Calculated properties

orthorhombic BaIn5 (space group No. 65) was studied in DFT (r2SCAN), where its C_abs/V of a small sphere in water (400–700 nm) equals 11 μm²/μm³ and its C_abs/V of a small sphere in water (700–1350 nm) equals 2.4 μm²/μm³.
Within DFT (r2SCAN), YIr2Ga5 (space group Immm) is found to have a C_abs/V of a small sphere in water (400–700 nm) of 15 μm²/μm³ and a C_abs/V of a small sphere in water (700–1350 nm) of 5.8 μm²/μm³.
Co6NiRh (space group P-6m2) was studied in DFT (r2SCAN), where its C_abs/V of a small sphere in water (400–700 nm) equals 9.6 μm²/μm³ and its C_abs/V of a small sphere in water (700–1350 nm) equals 3.2 μm²/μm³.
Within DFT (r2SCAN), orthorhombic Ge2HoIr (space group No. 71) is found to have a C_abs/V of a small sphere in water (400–700 nm) of 12 μm²/μm³ and a C_abs/V of a small sphere in water (700–1350 nm) of 7.4 μm²/μm³.
Within DFT (r2SCAN), tetragonal Cu2Ni5Sb (space group No. 139) is found to have a C_abs/V of a small sphere in water (400–700 nm) of 20 μm²/μm³ and a C_abs/V of a small sphere in water (700–1350 nm) of 4.0 μm²/μm³.
cubic Fe2GeMn (space group No. 216) was studied in DFT (r2SCAN), where its C_abs/V of a small sphere in water (400–700 nm) equals 16 μm²/μm³ and its C_abs/V of a small sphere in water (700–1350 nm) equals 7.9 μm²/μm³.
Cr2MnRu (space group P4mm) was studied in DFT (r2SCAN), where its C_abs/V of a small sphere in water (400–700 nm) equals 7.8 μm²/μm³ and its C_abs/V of a small sphere in water (700–1350 nm) equals 3.5 μm²/μm³.
tetragonal Ba2CsH11Mn2 (space group No. 139) was studied in DFT (r2SCAN), where its C_abs/V of a small sphere in water (400–700 nm) equals 7.4 μm²/μm³ and its C_abs/V of a small sphere in water (700–1350 nm) equals 10 μm²/μm³.
Within DFT (r2SCAN), rhombohedral Ba3Pd8Pt (space group No. 166) is found to have a C_abs/V of a small sphere in water (400–700 nm) of 15 μm²/μm³ and a C_abs/V of a small sphere in water (700–1350 nm) of 5.3 μm²/μm³.
tetragonal AgY5 (space group No. 123) was studied in DFT (r2SCAN), where its C_abs/V of a small sphere in water (400–700 nm) equals 22 μm²/μm³ and its C_abs/V of a small sphere in water (700–1350 nm) equals 7.0 μm²/μm³.
orthorhombic HfIr2Zr (space group No. 63) was studied in DFT (r2SCAN), where its C_abs/V of a small sphere in water (400–700 nm) equals 12 μm²/μm³ and its C_abs/V of a small sphere in water (700–1350 nm) equals 4.1 μm²/μm³.
Within DFT (r2SCAN), tetragonal CaLa2Rh4Sn3 (space group No. 115) is found to have a C_abs/V of a small sphere in water (400–700 nm) of 16 μm²/μm³ and a C_abs/V of a small sphere in water (700–1350 nm) of 6.9 μm²/μm³.
Within DFT (r2SCAN), orthorhombic Ac2RhSi3 (space group No. 69) is found to have a C_abs/V of a small sphere in water (400–700 nm) of 12 μm²/μm³ and a C_abs/V of a small sphere in water (700–1350 nm) of 6.0 μm²/μm³.
rhombohedral Rh7Sr3Zn2 (space group No. 166) was studied in DFT (r2SCAN), where its C_abs/V of a small sphere in water (400–700 nm) equals 18 μm²/μm³ and its C_abs/V of a small sphere in water (700–1350 nm) equals 3.6 μm²/μm³.
orthorhombic CoCrNiRh (space group No. 47) was studied in DFT (r2SCAN), where its C_abs/V of a small sphere in water (400–700 nm) equals 7.8 μm²/μm³ and its C_abs/V of a small sphere in water (700–1350 nm) equals 2.9 μm²/μm³.
tetragonal PdTa2 (space group No. 129) was studied in DFT (r2SCAN), where its C_abs/V of a small sphere in water (400–700 nm) equals 11 μm²/μm³ and its C_abs/V of a small sphere in water (700–1350 nm) equals 4.6 μm²/μm³.
Within DFT (r2SCAN), tetragonal C5Hf4Nb (space group No. 87) is found to have a C_abs/V of a small sphere in water (400–700 nm) of 12 μm²/μm³ and a C_abs/V of a small sphere in water (700–1350 nm) of 9.4 μm²/μm³.
orthorhombic AuPdY2 (space group No. 38) was studied in DFT (r2SCAN), where its C_abs/V of a small sphere in water (400–700 nm) equals 27 μm²/μm³ and its C_abs/V of a small sphere in water (700–1350 nm) equals 6.4 μm²/μm³.
Within r2SCAN+rVV10, orthorhombic BiSnY (space group No. 63) is found to have a C_abs/V of a small sphere in water (400–700 nm) of 16 μm²/μm³ and a C_abs/V of a small sphere in water (700–1350 nm) of 4.8 μm²/μm³.
tetragonal CaGe2IrPd (space group No. 119) was studied in DFT (r2SCAN), where its C_abs/V of a small sphere in water (400–700 nm) equals 23 μm²/μm³ and its C_abs/V of a small sphere in water (700–1350 nm) equals 6.5 μm²/μm³.
cubic CoGeRuSc (space group No. 216) was studied in DFT (r2SCAN), where its C_abs/V of a small sphere in water (400–700 nm) equals 11 μm²/μm³ and its C_abs/V of a small sphere in water (700–1350 nm) equals 3.2 μm²/μm³.
Within DFT (r2SCAN), orthorhombic MnSbSn (space group No. 69) is found to have a C_abs/V of a small sphere in water (400–700 nm) of 11 μm²/μm³ and a C_abs/V of a small sphere in water (700–1350 nm) of 2.8 μm²/μm³.
Within DFT (r2SCAN), orthorhombic Nb2RuTa3 (space group No. 74) is found to have a C_abs/V of a small sphere in water (400–700 nm) of 12 μm²/μm³ and a C_abs/V of a small sphere in water (700–1350 nm) of 4.4 μm²/μm³.
Within DFT (r2SCAN), hexagonal NiSe2Zr6 (space group No. 189) is found to have a C_abs/V of a small sphere in water (400–700 nm) of 14 μm²/μm³ and a C_abs/V of a small sphere in water (700–1350 nm) of 4.0 μm²/μm³.